Calculated properties

crystal; system; theory; remark; shortest bond length O-Al [Å]; longest bond length O-Al [Å]; bond length O-Hf (to the adsorbate) [Å]
bare α-Al2O3 (0001) substrate; "surface O atom (bonded to 2 Al, and to Hf of the adsorbate; 0.1 Å above the adsorbate-free surface's top heavy atom) beside the adsorbed product of the step HfCl4 → HfCl3* + Cl*, θ = 0.73 nm⁻²"; r2SCAN+rVV10; the product may have lower forms; 1.78; 1.85; 2.20